Simulation summary

Task: estimate the r2SCAN+D3(BJ) result for GaSb2Se (R3m, #160) (+3.6% shear strain between [0001] and [11-20]).
Answer: mean distance to the nearest neighbour 2.697 Å, shortest distance from Ga to its first shell of neighbours 2.556 Å and longest distance from Ga to its first shell of neighbours 2.561 Å